ordered Hf$_{0.25}$Ti$_{0.75}$O$_{2}$ (#6); PW91 (remark: doubtful: it includes the strain energy of another functional's geometry); ΔE$_{f}$: -3.2 eV per atom